First-principles data

With PBEsol, we obtain for a neutral Pt-on-Au antisite in BaMg2PtAu (I4mm) (25-atom cell, from the pure elements) a formation energy E_f of -0.24 eV.

With r²SCAN+D3(BJ), we obtain for a neutral vacancy on the Sr sublattice in SrLaCuTe₃ (P1̄) (relative to the pure elements, supercell of 36 atoms) (remark: doubtful: it includes the strain energy of another functional's geometry) a formation energy E_f of 5.10 eV.

Calculations on neutral interstitial Ba in Ba₂Mg₃AlGe₄ (P4̄m2) (relative to the pure elements, supercell of 30 atoms) with MACE-MPA-0 (machine-learned potential) yield a formation energy E_f of 3.06 eV.

Calculations on neutral interstitial Co in CoNiCuAl₂ (P3m1) (relative to the pure elements, supercell of 30 atoms) with r²SCAN yield a formation energy E_f of -1.19 eV.

With r²SCAN+D4, we obtain for neutral Li at an interstitial site in BiSBr (P2₁/m) (relative to the pure elements, supercell of 24 atoms) a formation energy E_f of -1.18 eV.

With LDA, we obtain for a neutral vacancy on the In sublattice (site 2 of 6) in ordered In₀.₇₅Ga₀.₂₅Se₀.₅S₀.₅ (P3m1) (relative to the pure elements, supercell of 48 atoms) (remark: doubtful: it includes the strain energy of another functional's geometry) a formation energy E_f of 2.31 eV.

Calculations on a neutral Sr vacancy (8-fold site) in Sr4Mg3Al (P4/mmm) (32-atom cell, from the pure elements) with BEEF-vdW (remark: doubtful: it includes the strain energy of another functional's geometry) yield a formation energy E_f of 1.34 eV.

Calculations on neutral Li at an interstitial site in RbNaIrF₆ (P312) (relative to the pure elements, supercell of 27 atoms) with r²SCAN (remark: doubtful) yield a formation energy E_f of -3.48 eV.

Calculations on a neutral Ge-on-Ru antisite in Ca2RuNiGe2 (P-4m2) (24-atom cell, from the pure elements) with MS0 (remark: doubtful: it includes the strain energy of another functional's geometry) yield a formation energy E_f of 0.67 eV.

Calculations on a neutral Cl interstitial in Ca2NiTe4O10Cl2 (P-1) (38-atom cell, from the pure elements) with r²SCAN (remark: doubtful: it includes the strain energy of another functional's geometry) yield a formation energy E_f of 1.72 eV.

Calculations on a neutral Na-on-Rb antisite in CsRbNa2Se2 (P4mm) (24-atom cell, from the pure elements) with PBEsol yield a formation energy E_f of 0.63 eV.

With r²SCAN+SOC, we obtain for neutral C at an interstitial site in Y₄PdS₂ (Cmcm) (relative to the pure elements, supercell of 28 atoms) (remark: doubtful: it includes the strain energy of another functional's geometry) a formation energy E_f of -0.11 eV.

Calculations on a neutral vacancy on the In sublattice (next to 4 Sb) in ordered In₀.₅Al₀.₅As₀.₂₅Sb₀.₇₅ (Pm) (relative to the pure elements, supercell of 32 atoms) with HSE06 (remark: doubtful: it includes the strain energy of another functional's geometry) yield a formation energy E_f of 2.76 eV.

Calculations on a neutral Mo vacancy (site 4 of 4) in TaMo7 (P4/mmm) (32-atom cell, Ta-rich) with HSE06 (remark: doubtful: it includes the strain energy of another functional's geometry) yield a formation energy E_f of 3.84 eV.

Calculations on a neutral Ag-on-La antisite defect (14-fold site) in Mg₅La₆Ag (Cmmm) (relative to the pure elements, supercell of 36 atoms) with MACE-MPA-0 (machine-learned potential) yield a formation energy E_f of 0.60 eV.

Calculations on a neutral Se-on-Pb antisite defect (site 1 of 2) in MgPb₄Se₅ (C2/m) (relative to the pure elements, supercell of 30 atoms) with PBEsol (remark: doubtful: this method may have relaxed the cell to another structure than the given one) yield a formation energy E_f of 2.18 eV.

With PBEsol, we obtain for a neutral O vacancy (site 5 of 6) in BaLaZnNbO6 (P1) (40-atom cell, from the pure elements) a formation energy E_f of 5.23 eV.

With r²SCAN, we obtain for a neutral vacancy on the Th sublattice in Li₂ThTl₂S₄ (C2/m) (relative to the pure elements, supercell of 36 atoms) a formation energy E_f of 8.83 eV.

Calculations on neutral interstitial Cu in H₂CuFe₂As₂O₁₀ (P1̄) (relative to the pure elements, supercell of 34 atoms) with vdW-DF-cx (remark: not the ground state; doubtful: it includes the strain energy of another functional's geometry) yield a formation energy E_f of 0.11 eV.

With PET-OMAD-S (machine-learned potential), we obtain for a neutral vacancy on the N sublattice (next to 1 Y and 5 Zr) in YZr₃N₄ (Cmmm) (relative to the pure elements, supercell of 32 atoms) a formation energy E_f of 3.55 eV.

With optB88-vdW, we obtain for a neutral Te-on-Cr antisite defect in MnCr₂TeO₈ (Cmmm) (relative to the pure elements, supercell of 24 atoms) (remark: not the ground state; doubtful: it includes the strain energy of another functional's geometry) a formation energy E_f of 5.02 eV.

Calculations on a neutral S interstitial in Zn7S5Te2 (Cm) (28-atom cell, from the pure elements) with HSE06 (remark: doubtful: it includes the strain energy of another functional's geometry) yield a formation energy E_f of 2.02 eV.

With r²SCAN+D3(BJ), we obtain for a neutral Ag-on-Cu antisite defect (4-fold site) in Sr₂AgCu₃As₄ (P4̄m2) (relative to the pure elements, supercell of 30 atoms) a formation energy E_f of -0.10 eV.

With SevenNet-0 (machine-learned potential), we obtain for a neutral Mg vacancy (site 3 of 3) in Ba2Mg4GaSn3 (P-4m2) (30-atom cell, from the pure elements) (remark: doubtful: the cell's symmetry or starting geometry may have kept it from a lower structure) a formation energy E_f of 0.31 eV.